kesterite Cu2ZnGeS4 in I-4, No. 82 was studied in r²SCAN+SOC (remark: The undoped crystal's own electrons and holes change the coefficient by 10 μV/K or more up to 10¹⁸ per cm³ at 900 K, and the second set's often at heavier doping and lower temperature too. Those values hang on the gap, and on giving electrons and holes the same relaxation time. r2SCAN usually makes a gap too narrow. HSE06 gives these bands a gap of 1.91 eV), where its intrinsic Seebeck coefficient at 600 K with DOS scattering equals -823 uV/K and its intrinsic Seebeck coefficient at 900 K with DOS scattering equals -539 uV/K.

CsAu3S2 in P-3m1, No. 164 was studied in r²SCAN+SOC, where its intrinsic electron or hole concentration at 900 K equals 4.4e+14 cm^-3.

Within r²SCAN+rVV10, Cu2CrSe4 in I-42m, No. 121 (calculated at 600 K) is found to have a cutoff frequency for 50% of the phonon heat transport of 41 cm^-1 and a cutoff frequency for 90% of the phonon heat transport of 99 cm^-1.

Valence-band holes in SiO2 in R-3, No. 148 was studied in r²SCAN+SOC (remark: The holes are so heavy that they may hop rather than move in bands, which the calculation assumes), where its S (900 K, doping 1e+18 cm⁻³) equals 826 uV/K, its S (900 K, doping 1e+19 cm⁻³) equals 628 uV/K, its S (900 K, doping 1e+20 cm⁻³) equals 429 uV/K and its S (900 K, doping 1e+21 cm⁻³) equals 230 uV/K.

Within r²SCAN+SOC, Ga2Te5 in I4/m, No. 87 (remark: The undoped crystal's own electrons and holes change the coefficient by 10 μV/K or more up to 10¹⁸ per cm³ at 900 K, and the second set's often at heavier doping and lower temperature too. Those values hang on the gap, and on giving electrons and holes the same relaxation time. r2SCAN usually makes a gap too narrow. HSE06 gives these bands a gap of 1.44 eV) is found to have a 600 K conductivity-to-relaxation-time ratio (undoped) of 0.00032 ×10¹⁸ per Ω m s and a 900 K conductivity-to-relaxation-time ratio (undoped) of 0.022 ×10¹⁸ per Ω m s.

Mg5Ni3O8 in R-3m was studied in r²SCAN+U, where its Mg c-axis RMS displacement at 298 K equals 0.064 Å, its √⟨u_⊥c²⟩ of Mg at 298 K equals 0.063 Å, its Ni c-axis RMS displacement at 298 K equals 0.058 Å, its √⟨u_⊥c²⟩ of Ni at 298 K equals 0.059 Å, its O c-axis RMS displacement at 298 K equals 0.064 Å and its √⟨u_⊥c²⟩ of O at 298 K equals 0.064 Å.

NaGaO2 in R-3m was studied in DFT-r2SCAN, where its vib. free energy (50 K) equals 63 meV per atom, its vib. free energy (100 K) equals 62 meV per atom, its vib. free energy (200 K) equals 55 meV per atom, its vib. free energy (298 K) equals 40 meV per atom, its vib. free energy (600 K) equals -42 meV per atom and its vib. free energy (1000 K) equals -208 meV per atom.

BaB4Se7 in Pmn21 (at 300 K) was studied in DFT-r2SCAN, where its frequency at which the normalised accumulated lattice thermal conductivity for 100 nm crystallites reaches 50% equals 79 cm^-1 and its frequency at which the normalised accumulated lattice thermal conductivity for 100 nm crystallites reaches 90% equals 192 cm^-1.

Tb2Se3 in Pnma was studied in DFT-HSE06, where its ion-clamped dielectric constant equals 8.08, its index of refraction equals 2.84, its linear birefringence equals 0.099, its below-gap reflectance equals 0.230 and its high-frequency polarizability α∞ equals 20.7 Å³ per formula unit.

BaBiVO5 in P-1 was studied in DFT-r2SCAN, where its Frohlich constant for electrons equals 5.52, its Fröhlich α (holes) equals 5.25, its hole polaron binding energy equals 271 meV and its averaged LO-phonon energy ELO equals 48 meV.

Within DFT-r2SCAN, CaIr2O6 in P-31m, No. 162 is found to have a mean on-site interatomic force constant (IFC) for Ca of 97 N/m, a mean on-site interatomic force constant (IFC) for Ir of 653 N/m and a mean on-site interatomic force constant (IFC) for O of 223 N/m.

YCoGe2 in Cmcm, No. 63 was studied in DFT-r2SCAN, where its direction-averaged coefficient of linear thermal expansion (CLTE) at 300 K equals 10.5 ×10⁻⁶ K⁻¹, its average linear thermal expansion coefficient between 300 and 1000 K equals 11.0 ×10⁻⁶ K⁻¹, its direction-averaged linear thermal expansivity at 300 K from a full quasi-harmonic calculation equals 11.0 ×10⁻⁶ K⁻¹, its electronic thermal expansion coefficient αel equals 0.1 ×10⁻⁶ K⁻¹, its average Gruneisen parameter at 300 K equals 1.56 and its rate of pressure rise with temperature at constant volume at 300 K equals 3.5 MPa/K.